Computed values

monoclinic Be3HgMgZnTe6 (Cm); r2SCAN+SOC (remark: doubtful: it includes the strain energy of another functional's geometry); energy of mixing from Be3HgZn2Te6 and Be3HgMg2Te6 in the P3m1 structure: 3.411 meV/atom
monoclinic Be6Hg2MgZn3Te12 (Cm); HSEsol (remark: doubtful: it includes the strain energy of another functional's geometry); energy of mixing from Be3HgZn2Te6 and Be3HgMg2Te6 in the P3m1 structure: 2.399 meV/atom